First-principles data

Task: estimate the LAK on r²SCAN geometries result for an O atom (bonded to 2 In and 1 Zn at 1.89 to 2.06 Å) (the higher in coupling of 2 such) in a-InGaZnO₄ model prepared by cooling at 3 K/ps (defect-free, quenched sample 3) (remark: such values missed their lab check; a learned potential made the glass).
Answer: C_Q(¹⁷O) 5.20 MHz

Q: What does r2SCAN give for an O atom (bonded to 3 In and 1 Ga; 2.96 Å from the defect) at interstitial H (charge -1; as H on metal; nearest metals In at 1.7 Å, In at 2.1 Å, Zn at 2.5 Å, In at 3.2 Å and In at 3.4 Å) in amorphous mixed oxide of indium, gallium and zinc in the atomic proportions 2:1:1 (remark: such values missed their lab check; a learned potential made the glass; usually not the lowest form at this charge; includes a lasting rearrangement of the glass)?
A: The C_Q(¹⁷O) is 2.32 MHz and the quadrupolar asymmetry is 0.46.

Task: estimate the r²SCAN with semicore states result for an O atom (bonded to 3 In at 2.04 to 2.10 Å) (the lower in coupling of 2 such) in amorphous mixed oxide of indium, gallium and zinc in the atomic proportions 10:1:1 (defect-free, quenched sample 4) (remark: such values missed their lab check; a learned potential made the glass).
Answer: C_Q(¹⁷O) 4.52 MHz

Task: estimate the HSE06 on r²SCAN geometries result for an O atom (bonded to 2 In and 1 Ga; to 3 In and 1 Ga without the defect; 3.80 Å from the defect) at an O vacancy holding one H (charge -1; as H on metal; the missing O was bonded to 3 In and 1 Ga; nearest metals In at 2.1 Å, Ga at 2.2 Å, In at 2.5 Å, In at 2.7 Å and In at 3.7 Å) in amorphous In-Ga-O with In:Ga = 3:1 (remark: such values missed their lab check; a learned potential made the glass; it may ionize in a larger cell; metals trap two of the electrons, and in HSE06 such forms are almost never as stable as charge +1).
Answer: C_Q(¹⁷O) -4.05 MHz

Q: What does r2SCAN give for an O atom (bonded to 2 In and 1 Zn; 3.32 Å from the defect) at an O vacancy (charge +2; the missing O was bonded to 1 Ga and 2 Zn; nearest metals Zn at 2.4 Å, Ga at 2.5 Å, Zn at 2.7 Å, Zn at 3.0 Å and Zn at 3.4 Å) in amorphous mixed oxide of indium, gallium and zinc in the atomic proportions 5:1:3 (remark: such values missed their lab check; a learned potential made the glass; includes a lasting rearrangement of the glass)?
A: The C_Q(¹⁷O) is 5.53 MHz and the quadrupolar asymmetry is 0.51.

Q: What does r2SCAN give for an O atom (bonded to 4 In; 3.50 Å from the defect) at interstitial H (charge -1; as H on metal; nearest metals In at 1.9 Å, In at 2.0 Å, In at 2.2 Å, In at 3.2 Å and Zn at 3.3 Å) in amorphous In-Zn-O with In:Zn = 5:1 (remark: such values missed their lab check; a learned potential made the glass; usually not the lowest form at this charge)?
A: The C_Q(¹⁷O) is -1.55 MHz and the quadrupolar asymmetry is 0.54.

Task: estimate the HSE06 on r²SCAN geometries result for an O atom (bonded to 1 In, 1 Ga and 1 Zn; to 2 In, 1 Ga and 1 Zn without the defect; 2.78 Å from the defect) at an O vacancy (charge +2; the missing O was bonded to 1 In, 1 Ga and 1 Zn; nearest metals Zn at 2.1 Å, Ga at 2.7 Å, In at 2.9 Å, Zn at 3.4 Å and Ga at 3.5 Å) in amorphous mixed oxide of indium, gallium and zinc in the atomic proportions 1:2:1 (remark: such values missed their lab check; a learned potential made the glass; includes a lasting rearrangement of the glass).
Answer: C_Q(¹⁷O) -3.01 MHz

Task: estimate the r2SCAN result for an O atom (bonded to 2 In and 2 Zn; 3.15 Å from the defect) at interstitial H (charge -1; as H on metal; nearest metals Zn at 1.7 Å, Zn at 1.7 Å, In at 2.6 Å, Zn at 2.8 Å and Zn at 3.0 Å) in amorphous In-Zn-O with In:Zn = 1:3 (remark: such values missed their lab check; a learned potential made the glass; usually not the lowest form at this charge; includes a lasting rearrangement of the glass).
Answer: C_Q(¹⁷O) 1.53 MHz and quadrupolar asymmetry 0.73

Q: What does r2SCAN give for an O atom (bonded to 2 Ga and 1 Zn; 3.59 Å from the defect) at an O vacancy (charge +2; the missing O was bonded to 1 In, 1 Ga and 1 Zn; nearest metals In at 2.2 Å, Ga at 2.5 Å, Zn at 2.7 Å, Zn at 3.0 Å and Ga at 3.8 Å) in amorphous mixed oxide of indium, gallium and zinc in the atomic proportions 1:3:2 (remark: such values missed their lab check; a learned potential made the glass; includes a lasting rearrangement of the glass)?
A: The C_Q(¹⁷O) is 6.34 MHz and the quadrupolar asymmetry is 0.25.

Q: What does r2SCAN give for an O atom (bonded to 3 In and 1 Ga; 2.78 Å from the defect) at an O vacancy (charge 0; the missing O was bonded to 3 In and 1 Ga; nearest metals Ga at 1.5 Å, In at 1.8 Å, In at 2.3 Å, In at 2.8 Å and In at 3.8 Å) in amorphous In-Ga-Zn oxide (In:Ga:Zn = 4:1:1) (remark: such values missed their lab check; a learned potential made the glass)?
A: The C_Q(¹⁷O) is 3.15 MHz and the quadrupolar asymmetry is 0.57.

Task: estimate the HSE06 on r²SCAN geometries result for an O atom (bonded to 1 In, 1 Ga and 2 Zn at 1.92 to 2.22 Å) in amorphous In-Ga-Zn oxide (In:Ga:Zn = 3:1:2) (defect-free, quenched sample 6) (remark: such values missed their lab check; a learned potential made the glass).
Answer: C_Q(¹⁷O) 3.21 MHz

Task: estimate the r2SCAN result for an O atom (bonded to 1 In, 1 Ga and 1 Zn; 3.28 Å from the defect) at an O vacancy (charge 0; the missing O was bonded to 1 In, 1 Ga and 1 Zn; nearest metals Ga at 1.6 Å, Zn at 1.6 Å, In at 2.0 Å, In at 3.5 Å and Ga at 3.6 Å) in amorphous In-Ga-Zn oxide (In:Ga:Zn = 2:1:2) (remark: such values missed their lab check; a learned potential made the glass; the sign means little, as η is near 1).
Answer: C_Q(¹⁷O) 3.81 MHz and quadrupolar asymmetry 0.91

Task: estimate the HSE06 on r²SCAN geometries result for an O atom (bonded to 2 In and 1 Ga at 1.83 to 2.14 Å) in amorphous mixed oxide of indium, gallium and zinc in the atomic proportions 4:2:3 (defect-free, quenched sample 4) (remark: such values missed their lab check; a learned potential made the glass).
Answer: C_Q(¹⁷O) 5.15 MHz

Task: estimate the LAK on r²SCAN geometries result for an O atom (bonded to 1 Ga and 2 Zn; to 1 In, 1 Ga and 2 Zn without the defect; 3.04 Å from the defect) at an O vacancy holding two H (charge +2; as one H on metal and a hydroxyl; the missing O was bonded to 3 In and 1 Zn; nearest metals Zn at 1.9 Å, In at 2.0 Å, In at 2.3 Å, In at 2.9 Å and Zn at 3.7 Å) in amorphous mixed oxide of indium, gallium and zinc in the atomic proportions 1:1:2 (remark: such values missed their lab check; a learned potential made the glass).
Answer: C_Q(¹⁷O) 2.74 MHz

Task: estimate the r2SCAN result for an O atom (bonded to 3 Ga; 3.18 Å from the defect) at an O vacancy (charge 0; the missing O was bonded to 3 Ga; nearest metals Ga at 1.4 Å, Ga at 1.6 Å, Ga at 2.1 Å, Ga at 2.8 Å and Ga at 3.4 Å) in amorphous mixed oxide of indium, gallium and zinc in the atomic proportions 1:4:1 (remark: such values missed their lab check; a learned potential made the glass).
Answer: C_Q(¹⁷O) 5.44 MHz and quadrupolar asymmetry 0.40